Computed values

* a-SiO2 surface at a coverage of 4.1 OH/nm², band of the symmetric Si-O stretch of O bonded to C and Si (mixed with the Si-C stretch of CH2 bonded to C and Si; one mode per cell) at the reacting site after the step O-H* + Si(nPr)(OMe)3 → O-Si(nPr)(OMe)2* + MeOH, 1.5 nm² surface cell: rev-vdW-DF2 (remark: not checked against measurements; one small patch, and a learned potential made the glass; the product may have lower forms) infrared band strength per cell for out-of-plane polarisation 55 km/mol